Calculated properties

## PtZn₃ (space group I4/mmm, tetragonal)
PBEsol+SOC results
energy below which phonons contribute half of the electrical resistivity at 77 K: 8.9 meV

## hcp Ag
r2SCAN meta-GGA results
energy below which phonons contribute half of the electrical resistivity at 77 K: 11 meV